DFT results

Task: estimate the r2SCAN+rVV10 on rev-vdW-DF2 geometries result for an ordered monolayer of the alcohol C8H18O (R-OH → RO* + ½ H2, R = octyl) on pristine Pt(111) (5 molecules per nm², 1 per cell) (remark: this kind of calculation missed its lab check; such changes were mostly too negative).
Answer: work function change upon coating -1.22 eV

Task: estimate the r2SCAN+rVV10 on rev-vdW-DF2 geometries result for an ordered monolayer of the phosphonic acid C6H6F9O3P (R-PO(OH)2 → RPO3H* + H*, R = 1H,1H,2H,2H-perfluorohexyl, H* on a surface anion) on clean GaN(10-10) surface (3.04 molecules per nm², 1 per cell) (remark: this kind of calculation missed its lab check; such changes were mostly too negative; protons moved, so the layer isn't quite the equation's product).
Answer: ΔWF upon coating (vacuum-level offset, band bending not included) 2.44 eV

Task: estimate the BEEF-vdW on rev-vdW-DF2 geometries result for an ordered monolayer of the carboxylic acid C7HF5O2 (R-COOH → RCOO* + ½ H2, R = pentafluorophenyl) on pristine Ir(111) (3.93 molecules per nm², 2 per cell) (remark: this kind of calculation missed its lab check; such changes were mostly too negative).
Answer: work function change upon coating -0.24 eV